First-principles data

Task: estimate the PBEsol on HSE06 geometries result for a vanadium-for-silicon substitution in 4H-SiC [P6$_{3}$mc, no. 186] (4H, k site of the Si sublattice, charge state 0 with S = 1/2, near-Cs symmetry) (remark: a mean over unlike nuclei or directions; not a gapped ground state in this method).
Answer: total spin population on the C atoms -0.01 electrons, total spin population on the Si atoms 0.09 electrons and total spin population on the V atoms 0.92 electrons

Q: What does hybrid DFT (HSE06) give for C on O's site next to Sn on Hf's site in monoclinic HfO2 [P21/c] (charge -1, spin 1/2, on the O site with 4 Hf at a mean 2.20 Å, about C1 symmetry) (remark: this charge is never the stable one)?
A: The total spin population on the C atoms is 0.73 electrons, the total spin population on the Hf atoms is 0.11 electrons, the total spin population on the O atoms is 0.16 electrons and the total spin population on the Sn atoms is -0.01 electrons.

Task: estimate the hybrid DFT (HSE06) result for a defect pair of a substitutional nitrogen impurity and a substitutional magnesium impurity (N$_\text{C}$–Mg$_\text{C}$) in C [Fd-3m, no. 227] (net charge +1, S = 1 spin state, roughly trigonal (C_3v)).
Answer: total spin population on the C atoms 1.87 electrons, total spin population on the Mg atoms 0.13 electrons and total spin population on the N atoms 0.00 electrons